{"compound": "polar orthorhombic HfO₂ (space group 29) with a cation-site Ce fraction of 12.5%", "system": "(001) film at 0% biaxial strain, one quasi-random Hf28Ce4O64 cell, single domain, axis 1 the long one and 3 along the polarization as counted from fluorite", "method": "DFT-r2SCAN", "remark": "not checked against measurements", "piezoelectric stress coefficient e33 [C/m2]": -1.41, "piezoelectric stress coefficient e31 [C/m2]": -1.78, "piezoelectric stress coefficient e32 [C/m2]": -1.39, "piezoelectric stress coefficient e15 [C/m2]": -0.24, "piezoelectric stress coefficient e24 [C/m2]": 0.62}
{"compound": "wurtzite GaN co-doped with Zn (12.5% of cation sites) and Mo (4.17% of cation sites)", "system": "stress-free, one quasi-random Ga40Zn6Mo2N48 cell, single domain", "method": "DFT-r2SCAN", "remark": "not checked against measurements", "piezoelectric stress coefficient e33 [C/m2]": 0.72, "piezoelectric stress coefficient e31 [C/m2]": -0.38, "piezoelectric stress coefficient e15 [C/m2]": -0.22, "thin-film piezoelectric stress constant e31,f (clamped) [C/m2]": -0.58}